DFT results

Within r²SCAN+rVV10, the Al(111)/wz-Al0.67Sc0.33N(0001)/Al(111) heterostructure under short-circuit conditions (8 cation planes thick, ordered alloy with zigzag chains of the rarer cation, fcc Al strained to fit the film, abrupt single-domain model, polarized from bottom to top, with one N vacancy in the layer of cation plane 5 from the bottom, one per 55 Å², neutral cell, planes counted from the interface that the polarization points away from) (remark: not checked against measurements; an electrode reconstructed) is found to have a defect-induced band shift relative to the Fermi level in cation plane 1 of -0.13 eV, a defect-induced band shift relative to the Fermi level in cation plane 2 of -0.29 eV, a defect-induced band shift relative to the Fermi level in cation plane 3 of -0.49 eV, a defect-induced band shift relative to the Fermi level in cation plane 4 of -0.69 eV, a defect-induced band shift relative to the Fermi level in cation plane 5 of -0.92 eV and a defect-induced band shift relative to the Fermi level in cation plane 6 of -0.53 eV.